First-principles data

| formula | space group | system | functional | result |
|---|---|---|---|---|
| HfTi5N6 | P4/mmm | N-site C (site 3 of 4), substitution level 1/24 | HSE03 | density of states within about 0.4 eV of the Fermi level 0.331 states/eV per atom |
| ZrVS2Se2 | P-3m1 | S-site P, substitution level 1/8 | rev-vdW-DF2 | density of states within about 0.4 eV of the Fermi level 0.469 states/eV per atom; spin polarisation near the Fermi level 43.45 %; net spin moment of the cell 3.853 μB; largest spin moment on one atom 1.099 μB |
| Co2MgSi | Immm | - | DFT (PBEsol) | density of states within about 0.4 eV of the Fermi level 0.546 states/eV per atom; shear modulus (Hill average) 99.99 GPa; Young's modulus (Hill average) 253.8 GPa; elastic constant C11 297.2 GPa; elastic constant C12 126.4 GPa; elastic constant C44 110.9 GPa |
| Pd3AuSn2Sb6 | R-3 | Pd-site Cu, substitution level 1/6 | DFT (PBEsol) | density of states within about 0.4 eV of the Fermi level 0.447 states/eV per atom |
| LaRuNAs | P4/nmm | neutral vacancy on the La sublattice, 32 atoms per supercell | HSE06 hybrid DFT | density of states within about 0.4 eV of the Fermi level 0.287 states/eV per atom |
| AgAuSb2Te2 | Cm | - | HSEsol+SOC | density of states within about 0.4 eV of the Fermi level 0.190 states/eV per atom; energy of mixing from AgSbTe and AuSbTe in the C2/m structure 11.35 meV/atom |
| TaNbW4Mo2 | P-4m2 | W-site Zr (site 1 of 3), 25% Zr doping | SCAN | density of states within about 0.4 eV of the Fermi level 0.690 states/eV per atom |
| HfTaNb | P3m1 | neutral Hf-on-Nb antisite, 27 atoms per supercell | rMS-RPBEl | density of states within about 0.4 eV of the Fermi level 1.248 states/eV per atom |
| Mg5Au3 | I4/mcm | - | TASK | density of states within about 0.4 eV of the Fermi level 0.235 states/eV per atom |
| Cu2In3Ga | P-4m2 | Sn substituting for In (site 2 of 3), 1 in 12 | HSE06 hybrid DFT | density of states within about 0.4 eV of the Fermi level 0.278 states/eV per atom |
| ScHf2Si2 | P4/mbm | Si-site Al, substitution level 1/12 | SCAN+rVV10 | density of states within about 0.4 eV of the Fermi level 0.780 states/eV per atom |
| Zr2Ag | I4/mmm | Au substituting for Ag, 1 in 9 | optB88-vdW | density of states within about 0.4 eV of the Fermi level 0.810 states/eV per atom |